DFT results

At the rev-vdW-DF2 level, the band of the O-H stretch of hydrogen-bonded OH bonded to Si (one mode per cell) at the reacting site after the step B-O-H* + HfCl4 → B-O-HfCl3* + HCl (earlier: BCl3 binds at O-H and loses Cl as HCl, then H2O replaces the grafted group's Cl with OH, releasing HCl (twice)) on hydroxylated α-cristobalite SiO₂(101) (single silanols, 4.9 OH/nm²) (1.6 nm² per periodic cell) (remark: the product may have lower forms) shows a ⟨d⟩ of the stretching bonds of 0.996 Å.